Calculated properties

HSE06 on r2SCAN geometries gives hexagonal ZnO (P63mc) in which Ga substitutes for 2.08% of the Zn (dopant concentration 8.8×10²⁰ cm⁻³) (periodic array of neutral dopants, at the undoped r2SCAN lattice, no spin-orbit coupling) (remark: this method missed its lab check) an EF − E_VBM of 3.419 eV, an increase in the optical gap ΔEg,opt of 1.029 eV, an electron Drude effective mass of 0.411 m₀ and an unscreened Drude plasma energy of 1.72 eV. HSE06 on r2SCAN geometries predicts that SnO2 (P42/mnm) with Ta on 3.12% of the Sn sites (8.6×10²⁰ cm⁻³) (periodic array of neutral dopants, at the undoped r2SCAN lattice, no spin-orbit coupling) (remark: this method missed its lab check; the Fermi level is uncertain) has an EF − E_VBM of 3.948 eV and an increase in the optical gap ΔEg,opt of 1.286 eV.